HSE06 predicts that C on O's site next to Ta on Hf's site in monoclinic HfO2 (P21/c) (charge +2, spin 1/2, on the O site with 3 Hf at a mean 2.08 Å, about C1 symmetry, nucleus: Hf with 7 O at 2.03 to 2.24 Å, 3.11 Å from the atom with the most spin) (remark: hardly checked against measurements for such a metal; the isotropic part lacks core polarization) has a ¹⁷⁷Hf A-tensor eigenvalue of smallest magnitude of 25.4 MHz, a ¹⁷⁷Hf HFC principal value Aii (second largest in magnitude) of 25.7 MHz and a ¹⁷⁷Hf principal hyperfine coupling constant (largest in magnitude) of 31.3 MHz.